Calculated properties

Compound, Symmetry, System, Method, Remark, Fermi contact term for ⁶⁹Ga [MHz], Ga-69 dipolar hyperfine constant A_dip (A∥ = A_iso + 2A_dip) [MHz]
InGaZnO₄, P2/m, "V_Ga–V_O, Ga and Zn ordered in rows, charge 0, spin 1/2, on the O site with 2 Ga and 2 Zn at a mean 1.99 Å, about C1 symmetry, nucleus: Ga with 5 O at 1.88 to 2.12 Å, 3.86 Å from the atom with the most spin", DD-PBE0 on HSE06 geometries, the isotropic part lacks core polarization, -10.8, 1.46
wurtzite GaN, P63mc, "Ge on N's site, charge +1, spin 1, about C3v symmetry, nucleus: Ga with 4 N at 1.96 Å, 3.31 Å from the atom with the most spin", r²SCAN on HSE06 geometries, the isotropic part lacks core polarization; in a test radical the isotropic part was over 25% off the all-electron value, -9.77, -0.18